DFT results

r2SCAN+rVV10 gives a free-standing (001) film of 12 cation layers cut from polar orthorhombic (Pca21) Hf0.5Zr0.5O2 (polar axis c, Hf and Zr in alternate planes, bare, faces named by its polarization as cut) (remark: not checked against measurements; the film left that phase as it relaxed, and what it became depends on the search) an effective coordination number (ECoN) of cation layer 1 from the positive polar face of 4.7, an effective coordination number (ECoN) of cation layer 2 from the positive polar face of 5.8, an effective coordination number (ECoN) of cation layer 3 from the positive polar face of 6.4, an effective coordination number (ECoN) of cation layer 4 from the positive polar face of 6.5, an effective coordination number (ECoN) of cation layer 5 from the positive polar face of 6.6 and an effective coordination number (ECoN) of cation layer 6 from the positive polar face of 6.5. r2SCAN+rVV10 predicts that a vacuum-separated HfO2 (011) slab containing 5 cation planes and constructed from the non-centrosymmetric orthorhombic structure (space group Pca2_1) (polar axis c, bare) (remark: not checked against measurements) has an effective coordination number (ECoN) of cation layer 1 from the positive polar face of 5.3, an effective coordination number (ECoN) of cation layer 2 from the positive polar face of 6.7, an effective coordination number (ECoN) of cation layer 3 from the positive polar face of 6.4, an effective coordination number (ECoN) of cation layer 4 from the positive polar face of 6.4 and an effective coordination number (ECoN) of cation layer 5 from the positive polar face of 5.3. r2SCAN+rVV10 predicts that a free-standing (0001) film of 8 cation layers cut from layered hexagonal (P63/mmc) ZnO (indexed on a 3.4 × 3.4 × 4.4 Å cell, bare) (remark: not checked against measurements) has a CN_eff (cation layer 1 from the surface, two-face average) of 3.7, a CN_eff (cation layer 2 from the surface, two-face average) of 4.4, a CN_eff (cation layer 3 from the surface, two-face average) of 4.4 and a CN_eff (cation layer 4 from the surface, two-face average) of 4.4. r2SCAN+rVV10 predicts that a vacuum-separated ZrO2 (011) slab containing 6 cation planes and constructed from the non-centrosymmetric orthorhombic structure (space group Pca2_1) (polar axis c, 1×2 cell, with 1 × (O²⁻ added on the positive face and O²⁻ taken off on the negative face) per 76 Å² cell) (remark: not checked against measurements) has an effective coordination number (ECoN) of cation layer 1 from the positive polar face of 5.2, an effective coordination number (ECoN) of cation layer 2 from the positive polar face of 6.7, an effective coordination number (ECoN) of cation layer 3 from the positive polar face of 6.7, an effective coordination number (ECoN) of cation layer 4 from the positive polar face of 6.2, an effective coordination number (ECoN) of cation layer 5 from the positive polar face of 6.4 and an effective coordination number (ECoN) of cation layer 6 from the positive polar face of 5.0. r2SCAN+rVV10 predicts that a substrate-free ultrathin film of anatase-type TiO2 (parent space group I41/amd, (001) orientation, 10 cation layers) (bare) (remark: not checked against measurements) has a CN_eff (cation layer 1 from the surface, two-face average) of 4.2, a CN_eff (cation layer 2 from the surface, two-face average) of 6.0, a CN_eff (cation layer 3 from the surface, two-face average) of 6.0, a CN_eff (cation layer 4 from the surface, two-face average) of 6.0 and a CN_eff (cation layer 5 from the surface, two-face average) of 6.0. r2SCAN+rVV10 predicts that free-standing α-Al2O3 in the corundum structure (R-3c, (0001) slab, thickness = 8 cation layers) (indexed on a 4.8 × 4.8 × 13.0 Å cell, with 2 H2O taken up on each face per 20 Å² cell) (remark: not checked against measurements) has a CN_eff (cation layer 1 from the surface, two-face average) of 4.8, a CN_eff (cation layer 2 from the surface, two-face average) of 5.8, a CN_eff (cation layer 3 from the surface, two-face average) of 5.8 and a CN_eff (cation layer 4 from the surface, two-face average) of 5.8.